Task: estimate the HSE06 ΔSCF result for an Al atom (bonded to 3 O at 1.73 to 1.88 Å; 1.6 Å from the defect's centre; 1.1 Å into the amorphous Al2O3 from the interface) at an O vacancy (charge 0; 1.2 Å into the amorphous Al2O3 from the interface) in a stack of amorphous SiO2 with an amorphous Al2O3 overlayer (remark: atoms' shifts narrowly missed their lab check; one small model of the interface; the frozen core made Al's shifts 12% off in test molecules).
Answer: Al 2p CLS vs. mean BE inside defect-free a-Al2O3 -0.97 eV

Task: estimate the PBEsol ΔSCF on r2SCAN geometries result for a substitutional carbon impurity at the aluminum site in α-Al2O3 (R-3c) (charge +1, atom: Al with 6 O at 1.79 to 2.26 Å, 3.1 Å from the defect) (remark: such values missed their lab check, which had only other elements).
Answer: Al 2p core-level binding energy shift from the defect-free crystal 0.65 eV

Q: What does r2SCAN ΔSCF on HSE06 geometries give for an Al atom (bonded to 4 O at 1.77 to 1.91 Å and 1 N at 1.99 Å; bonded to the added N; 5.1 Å into the amorphous Al2O3 from the interface) at an O vacancy with added N (charge -1; 5.3 Å into the amorphous Al2O3 from the interface) in a stack of amorphous In3GaZn2O8 with an amorphous Al2O3 overlayer (remark: atoms' shifts narrowly missed their lab check; one small model of the interface; the frozen core made Al's shifts 12% off in test molecules)?
A: The Al 2p core-level shift relative to the same atom in the defect-free structure is -0.94 eV.

Q: What does PBEsol ΔSCF on r2SCAN geometries give for a substitutional rhenium impurity at the aluminum site in AlN (charge 0, atom: Al with 4 N at 1.89 to 1.95 Å, 4.5 Å from the defect) (remark: such values missed their lab check, which had only other elements)?
A: The Al 2p core-level binding energy shift from the defect-free crystal is 0.26 eV.

Task: estimate the HSE06 ΔSCF result for an Al atom (bonded to 6 O at 1.86 to 1.98 Å; 1.7 Å into the amorphous Al2O3 from the interface at the Ga face (0001) of Al0.25Ga0.75N) in a stack of Al2O3-on-Al0.25Ga0.75N heterostructure with (0001) substrate orientation (remark: atoms' shifts narrowly missed their lab check; one small model of the interface; the glass has partly ordered; the frozen core made Al's shifts 12% off in test molecules; includes this model's interface dipole).
Answer: Al 2p core-level shift with respect to the mean binding energy in the Al0.25Ga0.75N interior 0.78 eV

Q: What does HSE06 ΔSCF give for an Al atom (bonded to 4 O at 1.79 to 2.08 Å and 1 H at 1.79 Å; bonded to the added H; 0.3 Å into the amorphous InGaZn4O7 from the interface) at an O vacancy with added 2 H (charge +2; 1.2 Å into the amorphous Al2O3 from the interface) in a stack of amorphous InGaZn4O7 with an amorphous Al2O3 overlayer (remark: atoms' shifts narrowly missed their lab check; one small model of the interface; includes a wider rearrangement of the stack; the frozen core made Al's shifts 12% off in test molecules)?
A: The Al 2p core-level shift relative to the same atom in the defect-free structure is 0.74 eV.

Q: What does r2SCAN ΔSCF on HSE06 geometries give for an Al atom (bonded to 4 O at 1.76 to 1.81 Å; 3.1 Å from the defect's centre; 1.2 Å into the amorphous Al2O3 from the interface) at an O vacancy (charge 0; 2.0 Å into the amorphous Al2O3 from the interface) in a stack of amorphous Al2O3 on amorphous InGaZnO4 (remark: atoms' shifts narrowly missed their lab check; one small model of the interface; includes a wider rearrangement of the stack; the frozen core made Al's shifts 12% off in test molecules; not converged with the cell's size)?
A: The Al 2p core-level shift relative to the same atom in the defect-free structure is 0.50 eV.

Task: estimate the HSE06 ΔSCF result for an Al atom (bonded to 5 O at 1.80 to 1.92 Å; 0.8 Å into the amorphous Al2O3 from the interface) in a stack of o-HfO2(100) on a-Al2O3 (remark: atoms' shifts narrowly missed their lab check; one small model of the interface; the frozen core made Al's shifts 12% off in test molecules).
Answer: Al 2p binding energy shift relative to the average inside the amorphous Al2O3 -0.08 eV

Task: estimate the r2SCAN ΔSCF result for a substitutional lithium impurity at the zinc site next to a substitutional aluminum impurity at the zinc site in ZnO (charge 0, atom: Al with 4 O at 1.76 to 1.80 Å, part of the defect) (remark: such values missed their lab check, which had only other elements).
Answer: Al 2p core-level shift with respect to Al_Zn in the +1 charge state -0.53 eV, initial-state term of ΔEB(Al 2p) (reference: Al on the Zn site, defect charge +1) -0.55 eV and final-state contribution to the Al 2p core-level shift relative to Al on the Zn site in charge state +1 0.02 eV

Task: estimate the LAK ΔSCF on r2SCAN geometries result for an Al atom (bonded to 1 O at 1.88 Å, 1 N at 2.00 Å and 3 Ti at 2.81 to 2.98 Å; bonded to the added N; in the electrode's outer plane) at interstitial N (0.4 Å outside the electrode's outer plane) in a stack of monoclinic HfO2(001) between Ti3AlC(001) electrodes (remark: atoms' shifts narrowly missed their lab check; one small model of the interface; the stack's own moments are left out; the frozen core made Al's shifts 12% off in test molecules).
Answer: Al 2p core-level shift relative to the mean binding energy inside the defect-free electrode 1.23 eV

Task: estimate the HSE06 ΔSCF result for an Al atom (bonded to 5 O at 1.79 to 2.15 Å; 2.0 Å into the amorphous Al2O3 from the interface at the Si face (0001) of 4H-SiC) in a stack of Al2O3/4H-SiC(0001) interface (remark: atoms' shifts narrowly missed their lab check; one small model of the interface; the frozen core made Al's shifts 12% off in test molecules).
Answer: Al 2p binding energy shift relative to the average inside the amorphous Al2O3 -0.64 eV

Q: What does PBEsol ΔSCF on HSE06 geometries give for an Al atom (bonded to 5 O at 1.79 to 1.91 Å; 5.5 Å into the amorphous Al2O3 from the interface) in a stack of Al2O3/In0.5Ga0.5As(001) stack (cation-terminated substrate) (remark: atoms' shifts narrowly missed their lab check; one small model of the interface; the alloy is an ordered stand-in; the frozen core made Al's shifts 12% off in test molecules)?
A: The Al 2p binding energy shift relative to the average inside the amorphous Al2O3 is -0.01 eV, the ΔEB(Al 2p, initial state) relative to the amorphous Al2O3 interior mean is -0.04 eV and the Al 2p final-state shift vs. the mean BE inside the a-Al2O3 layer is 0.03 eV.